GeS2 (110) (Ibam) by r2SCAN+rVV10 → ionization energy 6.65 eV
NbYBa2O6 (Fm-3m) by r²SCAN → energy of formation -3.40 eV/atom
InBaSb (Pnma) by r2SCAN+rVV10 → shear modulus 19 GPa, Young's modulus 47 GPa
CoTeO3 (Pnma) by HSE → energy of formation -1.16 eV/atom
Na2BaMgP2O8 (0001) (P-3) by r²SCAN → surface energy 0.76 J/m2
PbNi2Sc2 (Cmmm), compare: mixture by LDA against the same mixture relaxed again → energy in LDA above the mixture of its competing phases 0.0 meV per atom
CdIn2GeAs4 (I-42m) by r²SCAN → volume 26.9 Å³/atom
LiSrCl3 (Pnma) by r²SCAN → calculated band gap 6.58 eV
Ta3K2Cl9 (C2/m) by derived from G₀W₀@HSE06 → widening of HSE06's gap by G0W0 1.13 eV
Ga4BaSe7 (Pc) by G0W0 with the Wannier-Mott model (from r2SCAN) (remark: with the binding by the Wannier-Mott model) → calculated optical gap by G0W0 and the Bethe-Salpeter equation 2.98 eV, energy of the lowest direct exciton by G0W0 and the Bethe-Salpeter equation 2.98 eV; vs lab value: band gap 2.64 eV
ZnBaPF (101) (P4/nmm) by r²SCAN → surface energy 0.62 J/m2
Li2GeTeO6 (R3) by r²SCAN → density 4.96 g/cm³, energy above competing phases -19 meV/atom, cohesive energy 4.38 eV/atom
Ti6Sr2O13 (100) (C2/m) by r²SCAN (remark: may be polar) → surface energy 0.94 J/m2
Sn2In3Au4Sb (P3m1) by GGA-PBEsol → net moment 0.00 μB/atom
Ca3Al2N4 (C2/c) by GW (G₀W₀@HSE06) → calculated band gap 4.70 eV
GaMg2 (P-62c) by r²SCAN → energy of formation -0.15 eV/atom; vs lab value: formation enthalpy -35.1 kJ/mol (referred to solid Mg and solid Ga)
NbCoB2 (Pnma) by PBEsol+DMFT at 600 K with a fixed double counting, paramagnetic → paramagnet's gap by DMFT 0.0 eV, mass enhancement by DMFT 1.45, electronic heat capacity coefficient γ by DMFT, per formula unit 9.3 mJ/(mol K²), largest instantaneous local moment along one axis by DMFT 1.68 μB, paramagnet's largest lasting local moment along one axis by DMFT 0.35 μB
spinel Fe2ZnO4 (110) (Fd-3m) by r2SCAN+U → surface energy 1.55 J/m2
Ge3Se4 (P2_12_12_1) by r2SCAN+rVV10 → density 4.89 g/cm³, energy above competing phases 85 meV/atom, cohesive energy 3.47 eV/atom
Be2SeS (01-18) (R3m) by r²SCAN → surface energy 0.60 J/m2
BeSnSb2 (I-42d) by HSEsol → net moment 0.00 μB/atom
Nb3B2 (P4/mbm), (101) surface by r²SCAN → surface energy 3.33 J/m2
Sn6Fe6Lu (11-20) (P6/mmm) by r²SCAN → surface energy 1.08 J/m2
Al2O3 (R-3) by r²SCAN → shear modulus 130 GPa, Young's modulus 329 GPa; vs lab value: Al2O3 (phase not stated): shear modulus 150 GPa (298 K); Al2O3 (rhombohedral, R-3c): Young's modulus 400 GPa (ceramic, 293 K)